First-principles data

Calculations on a (110) film of V3W6Cr2 (about 8 Å thick (on the ordered crystal's own axes)) with vdW-DF3-opt2 yield an E$_{vac}$ − E$_F$ of 4.80 eV.